r2SCAN meta-GGA gives a film of a-Sc0.6Zr0.4O1.7 on monolayer WSe2 (remark: a learned potential made the glass; this method failed its lab check) an insulator density of 4.376 g cm⁻³ and a high-frequency dielectric constant of the insulator of 4.329.
r2SCAN meta-GGA gives Nb dissolved in Cu a concentration derivative of the stacking fault energy of -1.696 mJ/m² per at.%, a stacking fault energy (SFE) of the pure host of 51.074 mJ/m² and a ΔV per solute atom of 8.153 Å³.
HSE06 + SOC predicts that In0.6875Ga0.3125As0.5Sb0.5/In0.25Al0.75As0.3125Sb0.6875 on InAs(001) has an electron barrier from In0.6875Ga0.3125As0.5Sb0.5 into In0.25Al0.75As0.3125Sb0.6875 of 0.984 eV, a hole barrier from In0.6875Ga0.3125As0.5Sb0.5 into In0.25Al0.75As0.3125Sb0.6875 of 0.243 eV, a computed energy gap of In0.6875Ga0.3125As0.5Sb0.5 of 0.209 eV and a computed energy gap of In0.25Al0.75As0.3125Sb0.6875 of 1.435 eV.
r2SCAN meta-GGA gives the Ca5Si3/c-BN(001) contact a specific interfacial energy of 3.06 J/m^2.
r2SCAN+rVV10 with HSE06 band edges gives tetragonal ZrO2(100)/monoclinic Lu2SiO5(20-1) a hole barrier from ZrO2 into Lu2SiO5 of -0.20 eV and an electron barrier from Lu2SiO5 into ZrO2 of -1.02 eV.
r2SCAN+rVV10 gives antifluorite K2Te(110) on cubic Rb2SnCl6(110) an ideal work of separation (W_sep) of 0.18 J/m^2, a minimum interfacial distance of 3.10 angstrom and an interface dipole potential of -0.68 eV.
r2SCAN+rVV10 with HSE06 band edges gives chalcopyrite AgAlTe2(101)/cubic CdTe(110) a hole barrier from AgAlTe2 into CdTe of -0.03 eV and an electron barrier from CdTe into AgAlTe2 of 0.64 eV.
r2SCAN+rVV10 with HSE06 band edges predicts that Al(111) in contact with Ti-terminated PbTiO3(100) has an n-type barrier height of 0.36 eV.